DFT results

NbGe2 deposited on Si(001) / r2SCAN / interface energy 1.09 J m⁻²
ScPt3 deposited on 3C-SiC(110) / r2SCAN / interface energy 1.56 J m⁻²
Nb deposited on In2AsP(001) / r2SCAN / interface energy -0.77 J m⁻²
Pd2B deposited on Si(110) / r2SCAN / interface energy -0.05 J m⁻²
TiGe2 deposited on AlGaN2(000-1) / r2SCAN / interface energy 1.34 J m⁻²
Nb3Au deposited on Ga2AsP(001) / r2SCAN / interface energy 0.55 J m⁻²
Mo2S3 deposited on 3C-SiC(110) / r2SCAN / interface energy 1.76 J m⁻²
Cr deposited on 4H-SiC(000-1) / r2SCAN / interface energy 2.38 J m⁻²